Crystal, Space group, Theory, Formation energy [eV per atom]
Li3Zn, Fm-3m, DFT (PBEsol), -0.08